Calculated properties

According to RPBE, SiH3Cl adsorbed on bare Cu(111) (coverage 1.14 per nm², intact) (remark: at best metastable, as a reacted form is lower in r2SCAN+rVV10) has a shortest Si_ads–Cu_surf bond distance of 2.42 angstrom.